Calculated properties

We ran r2SCAN on HSE06 geometries on the complex formed by an Al monovacancy and Hf substituting for Al in AlN (charge -1, spin 1/2, about C1 symmetry, nucleus: Al with 4 N at 1.87 to 1.89 Å, 1.87 Å from the atom with the most spin) (remark: the sign means little, as η is near 1) and found that its aluminum-27 nuclear quadrupole coupling eQV_zz/h is 3.08 MHz. We ran PBEsol on HSE06 geometries on the complex formed by Zr substituting for Al and Ga substituting for Al in α-Al₂O₃ [R3̄c, rhombohedral] (charge 0, spin 1/2, about C1 symmetry, nucleus: Al with 6 O at 1.84 to 2.01 Å, 3.5 Å from the atom with the most spin) (remark: this charge is never the stable one) and found that its aluminum-27 nuclear quadrupole coupling eQV_zz/h is -5.84 MHz and its site spin magnetisation (Voronoi-cell integration) is 0.006 electrons.